First-principles data

wurtzite GaN (P63mc), B on Ga's site next to F on N's site, charge +1, spin 1/2, about C1 symmetry, nucleus: Ga with 3 N at 1.91 to 1.92 Å and 1 F at 1.97 Å, 3.33 Å from the atom with the most spin by r2SCAN on HSE06 geometries (remark: this charge is never the stable one) => quadrupole coupling eQVzz/h of ⁶⁹Ga 59.4 MHz, net spin on the atom (in its Voronoi cell) 0.040 electrons
monoclinic Ga₂O₃, Ga self-interstitial next to a substitutional Ca impurity at the Ga site (Gaᵢ–Ca_{Ga}), charge +1, spin 1/2, on the Ga site with 6 O at a mean 2.00 Å, about C1 symmetry, nucleus: Ga with 4 O at 1.82 to 2.12 Å and 1 Ga at 2.47 Å, part of the defect and with the most spin by HSE (remark: this charge is never the stable one) => quadrupole coupling eQVzz/h of ⁶⁹Ga -17.4 MHz, field-gradient asymmetry η 0.53, net spin on the atom (in its Voronoi cell) 0.283 electrons, net s spin on the atom (in its PAW sphere) 0.108 electrons, net p spin on the atom (in its PAW sphere) 0.100 electrons, net d spin on the atom (in its PAW sphere) 0.025 electrons